formula, symmetry, case, theory, remark, result
V2WCN2, P3m1, -, PET-MAD-S 1.6 (machine-learned potential), -, K0 303 GPa
NiZn3, P4/mmm, on the lattice of NiCu3, PBEsol, doubtful, Fermi velocity averaged over the Fermi surface 6.702 10⁵ m/s